Compound & Space group & System & Method & Result \\
\hline
Nd₂Cd₅S₈ & P2/m & - & r²SCAN & density 4.69 g/cm³; energy above competing phases 103 meV/atom \\
FeAlBP3O12 & P-6 & - & r²SCAN+U & density 3.13 g/cm³; energy above competing phases 9 meV/atom \\
YCoSn & Pnma & - & r²SCAN & density 7.00 g/cm³; energy above competing phases 66 meV/atom; cohesive energy 4.54 eV/atom; states at Fermi level 0.53 per eV per atom \\
Hf₂ZnSi₂As₂ & P4̄m2 & - & GGA-PBEsol & density 8.46 g/cm³; energy above competing phases 22 meV/atom; states at Fermi level 0.22 per eV per atom \\
LaTe3S & P21/m & no spin & r²SCAN+rVV10 & density 6.12 g/cm³; cohesive energy 4.13 eV/atom; states at Fermi level 0.216 per eV per atom \\
Rb₂TiTe₅ & I4/mcm & - & r²SCAN+rVV10 & density 4.85 g/cm³; energy above competing phases 63 meV/atom; cohesive energy 3.19 eV/atom \\
ZnGa₂SnP₄ & Pmn2₁ & - & r²SCAN & density 4.34 g/cm³; energy above competing phases 15 meV/atom; cohesive energy 3.38 eV/atom \\
rocksaline MgWN₂ & - & - & r²SCAN & density 10.15 g/cm³; energy above competing phases -201 meV/atom; cohesive energy 5.90 eV/atom \\